Fm-3m CoSi2(110) on Cmc21 Ca3Ti2O7(100) by r2SCAN+rVV10 (remark: this method failed a lab check: work of separation) -> work of separation 1.08 J/m²
Pm-3m NdZn(110) on P-3m1 PdTe2(0001) by r2SCAN+rVV10 -> work of separation 2.09 J/m², shortest distance across 2.69 Å, contact potential -1.56 eV
Sc<sub>3</sub>Hf/a-HfSiO<sub>4</sub> by DFT-r2SCAN (remark: a learned potential made the glass; this method failed a lab check: effective work function on HfO₂) -> effective work function 3.710 eV
InAs0.375P0.625/In0.6875Ga0.3125As0.3125P0.6875 on InP(001) by HSE06 + SOC -> electron barrier from the first layer into the second 0.102 eV, hole barrier from the first layer into the second 0.029 eV, theoretical first layer's gap 0.956 eV, theoretical second layer's gap 1.086 eV
C2/m ZnV2O6(001) on P42/mnm TiO2(101) by r2SCAN+rVV10 -> work of separation 1.81 J/m², shortest distance across 1.87 Å, interface dipole -1.17 eV
P42/nmc ZrO2(100) on F-43m InSb(110) by r2SCAN+rVV10 -> work of separation 0.74 J/m², shortest distance across 2.19 Å, interface dipole -1.25 eV
Pm-3m ZrRh<sub>3</sub>(100)/I4<sub>1</sub>/amd YSi<sub>2</sub>(001) by r2SCAN+rVV10 -> work of separation 6.13 J/m², shortest distance across 2.30 Å, contact potential 0.33 eV
P-4m2 AlInAs2(001) [zincblende (100)] on F-43m CdSe(100), fit 4 by r2SCAN+rVV10 (remark: not checked against measurements) -> valence offset (film less substrate) 0.33 eV, conduction offset (film less substrate) 0.54 eV
Fd-3m Ge(110) deposited on P-4m2 Si<sub>3</sub>Ge(112) [diamond structure (110)] by r2SCAN+rVV10 with HSE06 band edges (remark: not checked against measurements) -> valence offset (film less substrate) 0.65 eV, conduction offset (film less substrate) 0.50 eV
Pnma IrSi(101)/Fm-3m ScN(100) by r2SCAN+rVV10 (remark: this method failed a lab check: work of separation) -> work of separation 2.16 J/m²
Pbam Y<sub>4</sub>C<sub>5</sub>(100)/P6<sub>3</sub>/mmc PtSn(10-10) by r2SCAN+rVV10 -> work of separation 1.51 J/m², shortest distance across 2.31 Å, contact potential -1.03 eV
BeSe (space group F-43m) by DFT-HSE06 -> theoretical band gap with spin-orbit coupling 3.34 eV; vs experiment: band gap 4.0 eV